Simulation summary

When Ni6Sc3SiB2 in R-3m, no. 166 is calculated with DFT (r2SCAN), the energy above competing phases is 20 meV/atom.